Computed values

Q: What does PET-OMat-S (machine-learned potential) give for Sc2Pd2Ge(110) surface in C2/c (t_film = 9.5 Å)?
A: The surface energy per unit area is 1.32 J/m^2.

Q: What does GGA-PBEsol give for Y3PBi2(10-10) surface in P-3m1 (t_film = 14.6 Å)?
A: The surface energy per unit area is 1.31 J/m^2.

Q: What does BEEF-vdW give for the (010) surface of Ta5W in Cmmm (6.9 Å film) (remark: doubtful: it includes the strain energy of another functional's geometry)?
A: The surface energy per unit area is 2.62 J/m^2.

Q: What does HSE06 give for Hf4TaN4(001) surface in I4/m (t_film = 9.1 Å) (remark: doubtful: it includes the strain energy of another functional's geometry)?
A: The surface energy per unit area is 1.74 J/m^2.

Q: What does HSE06 give for the (10-10) surface of Mn2Ga2Ge in P-3m1 (10.6 Å film) (remark: doubtful: it includes the strain energy of another functional's geometry)?
A: The surface energy per unit area is 0.80 J/m^2.

Task: estimate the r²SCAN result for Pb4SnSe4Te(010) surface in Cm (t_film = 8.7 Å).
Answer: surface energy per unit area 0.27 J/m^2

Task: estimate the r²SCAN result for Fr2NaInF6(110) surface in Fm-3m (t_film = 9.5 Å).
Answer: surface energy per unit area 0.38 J/m^2

Task: estimate the r²SCAN result for the (100) surface of Sr2ZnSb2 in Cmc21 (6.9 Å film).
Answer: surface energy per unit area 0.77 J/m^2

Q: What does r²SCAN give for the (001) surface of CoNi2Sn4 in C2/m (10.0 Å film)?
A: The surface energy per unit area is 0.91 J/m^2.

Task: estimate the r²SCAN result for VPd5Au2(100) surface in I4/mmm (t_film = 7.9 Å) (remark: doubtful: it includes the strain energy of another functional's geometry).
Answer: surface energy per unit area 1.53 J/m^2

Q: What does optPBE-vdW give for Zr6CuAs2(10-10) surface in P-62m (t_film = 12.8 Å) (remark: doubtful: it includes the strain energy of another functional's geometry)?
A: The surface energy per unit area is 1.68 J/m^2.

Task: estimate the MACE-MPA-0+D3(BJ) (machine-learned potential) result for Ba3Sn2(100) surface in P43212 (t_film = 9.8 Å).
Answer: surface energy per unit area 0.63 J/m^2

Task: estimate the PET-MAD-S 1.6 (machine-learned potential) result for CaAg2GeF8(010) surface in Cmmm (t_film = 7.6 Å).
Answer: surface energy per unit area 0.09 J/m^2

Q: What does MACE-MPA-0 (machine-learned potential) give for Fe5Ni7(100) surface in C2/m (t_film = 15.8 Å)?
A: The surface energy per unit area is 2.62 J/m^2.

Q: What does HSE06 give for the (010) surface of GeSiC in Cm (5.0 Å film) (remark: doubtful: it includes the strain energy of another functional's geometry)?
A: The surface energy per unit area is 1.43 J/m^2.

Q: What does GGA-PBEsol give for marcasite-type nickel diselenide(100) surface (t_film = 7.3 Å)?
A: The surface energy per unit area is 0.87 J/m^2.